Ca2Pt3Ga4Ge in P-4m2, #115 by DFT-r2SCAN -> unscreened intraband plasma energy 5.13 eV, minimum unscreened plasma energy over polarizations 2.98 eV, lowest plasmon energy 14.00 eV, plasmonic quality factor −ε1/ε2 at 633 nm 0.57, solar absorptivity of the opaque material 32 %, VLT (10 nm film) 28 %
SrPt2In in Pmma, #51 by DFT-r2SCAN -> unscreened intraband plasma energy 4.84 eV, minimum unscreened plasma energy over polarizations 4.21 eV, lowest plasmon energy 11.87 eV, plasmonic quality factor −ε1/ε2 at 633 nm 0.49, solar absorptivity of the opaque material 38 %, VLT (10 nm film) 34 %
YVMnGe2 in I-4m2, #119 by DFT-r2SCAN -> unscreened intraband plasma energy 2.40 eV, minimum unscreened plasma energy over polarizations 2.28 eV, lowest plasmon energy 16.32 eV, solar absorptivity of the opaque material 52 %, VLT (10 nm film) 23 %, hyperbolic bandwidth 0.00 eV
Fe2Ni2Ir in C2/m, #12 by DFT-r2SCAN -> unscreened intraband plasma energy 4.55 eV, minimum unscreened plasma energy over polarizations 4.49 eV, plasmonic quality factor −ε1/ε2 at 633 nm 0.28, solar absorptivity of the opaque material 35 %, VLT (10 nm film) 16 %, hyperbolic bandwidth 0.00 eV
MgNi3P2 in C2/m, #12 by DFT-r2SCAN -> unscreened intraband plasma energy 2.70 eV, minimum unscreened plasma energy over polarizations 2.26 eV, lowest plasmon energy 19.71 eV, plasmonic quality factor −ε1/ε2 at 633 nm 0.03, solar absorptivity of the opaque material 46 %, VLT (10 nm film) 29 %
Sr2PtAu3 in Pmm2, #25 by DFT-r2SCAN -> unscreened intraband plasma energy 4.49 eV, minimum unscreened plasma energy over polarizations 3.57 eV, lowest plasmon energy 7.65 eV, solar absorptivity of the opaque material 53 %, VLT (10 nm film) 44 %, hyperbolic bandwidth 0.00 eV
Ca2Zn in I4/mcm by DFT-r2SCAN -> unscreened intraband plasma energy 4.51 eV, minimum unscreened plasma energy over polarizations 4.33 eV, lowest plasmon energy 3.61 eV, optical transparency window width ΔE above the plasmon 0.00 eV, plasmonic quality factor −ε1/ε2 at 633 nm 2.8, solar absorptivity of the opaque material 22 %
SrCaCuAl in R3m by r2SCAN+rVV10 -> unscreened intraband plasma energy 3.96 eV, minimum unscreened plasma energy over polarizations 3.73 eV, lowest plasmon energy 10.40 eV, plasmonic quality factor −ε1/ε2 at 633 nm 1.4, solar absorptivity of the opaque material 31 %, VLT (10 nm film) 56 %
Ca3Au2Ga in P4/mmm, #123 by DFT-r2SCAN -> unscreened intraband plasma energy 5.77 eV, minimum unscreened plasma energy over polarizations 4.96 eV, lowest plasmon energy 11.08 eV, plasmonic quality factor −ε1/ε2 at 633 nm 1.5, solar absorptivity of the opaque material 28 %, VLT (10 nm film) 52 %
MnRhIrAl in F-43m, #216 by DFT-r2SCAN -> unscreened intraband plasma energy 4.36 eV, lowest plasmon energy 19.81 eV, solar absorptivity of the opaque material 46 %, VLT (10 nm film) 22 %, mean interband ε″ (800–2500 nm) 25
ZrPd7Sn2 in I4/mmm by DFT-r2SCAN -> unscreened intraband plasma energy 3.99 eV, minimum unscreened plasma energy over polarizations 3.58 eV, plasmonic quality factor −ε1/ε2 at 633 nm 0.05, solar absorptivity of the opaque material 41 %, VLT (10 nm film) 15 %, hyperbolic bandwidth 0.00 eV
TaNb5Ru6 in Immm, #71 by DFT-r2SCAN -> unscreened intraband plasma energy 3.89 eV, minimum unscreened plasma energy over polarizations 3.48 eV, lowest plasmon energy 10.72 eV, solar absorptivity of the opaque material 39 %, VLT (10 nm film) 11 %, hyperbolic bandwidth 0.00 eV